Simulation summary

Calculations on Mg6Ba2Si3 (P-62m, no. 189) with DFT-r2SCAN yield a lightness in the CIE L*a*b* color space of 77, a redness (a*) of -7, a CIE b* of 2 and a chroma C* of 8.